DFT results

## SnGeSb4Te8 (Cm), +2.4% biaxial strain in the (001) plane
DFT (PBEsol) results
strain energy: 8.874 meV atom⁻¹
half-trace of the in-plane stress tensor (compression negative): 1.735 GPa

## TaTi<sub>2</sub>VO<sub>8</sub> (Pmmm, #47)
SCAN results
density of states within about 0.4 eV of the Fermi energy: 0.264 states/eV per atom
near-E<sub>F</sub> spin polarization: 65.43 %
max. atomic spin moment m<sub>s</sub>: 1.592 μ_B